Simulation summary

Compound & Symmetry & System & Functional & Result \\
\hline
Cu2BeGeS4 & I-42m & interstitial H & the study of a defect (r2SCAN+rVV10, against HSE06's band edges) & mid-gap defect formation energy in the most favourable chemical-potential limit 1.97 eV \\
Mn$_4$Ta$_2$O$_9$ & P$\bar{3}$c1 & - & r2SCAN+U & average volume per atom 11.7 A^3/atom \\
CdSiAs$_2$ & Pna2$_1$ & - & HSE06 with spin-orbit coupling & offset of the lowest direct bandgap above the fundamental bandgap (HSE06 hybrid functional with spin–orbit interaction) 0.00 eV; HSE06 band gap reduction due to spin-orbit coupling 0.06 eV \\
C14 CeOs$_2$ & - & (10$\bar{1}$3) facet & DFT-r2SCAN & E$_{surf}$ 1.99 J/m^2 \\
Li2MgNi3O8 & R-3m & (0001) surface, no spin & DFT-r2SCAN & E$_{surf}$ 1.27 J/m^2 \\
La$_6$ZnSnN$_2$ & Fm$\bar{3}$m & (100) facet & DFT-r2SCAN & E$_{surf}$ 0.82 J/m^2 \\
Na$_3$AuO$_3$ & P4$_2$/mnm & (001) facet & DFT-r2SCAN & E$_{surf}$ 0.62 J/m^2 \\
Sc$_3$AsTe & P4/nmm & - & DFT-r2SCAN & heat of formation -1.18 eV per atom \\